Calculated properties

calcium copper thorium sulfide (Ca2Cu2ThS5) (space group #12) was studied in DFT (r2SCAN), where its mean Bader basin volume (Ca) equals 14.1 Å³, its mean Bader basin volume (Cu) equals 13.3 Å³, its mean Bader basin volume (Th) equals 20.2 Å³ and its mean Bader basin volume (S) equals 27.7 Å³. Within r²SCAN+rVV10, Ca2AuBi intermetallic (space group #123) is found to have a mean Bader basin volume (Ca) of 14.6 Å³, a mean Bader basin volume (Au) of 36.1 Å³ and a mean Bader basin volume (Bi) of 41.3 Å³.